DFT results

compound & case & theory & remark & Bader charge of the attacked Si [e] & Bader charge of the leaving O [e] & Bader charge of the molecule's Cl [e] & Bader charge of the transferred H [e] \\
\hline
amorphous SiOCN (hydrogen content 11 at.%, cell composition Si$_{40}$O$_{40}$N$_{18}$C$_{10}$H$_{14}$) & reaction Si-O + HCl → Si-Cl + H-O of one molecule with one Si-O bond, in the activated complex for reaction at Si in 4-fold O coordination, cleaving a typical 1.6 Å bond to O that links 2 Si at an angle of 142° & r2SCAN+rVV10 & the glass is a bond-switching model; the attacked bond doesn't fully break & 3.20 & -1.55 & -0.74 & 0.68 \\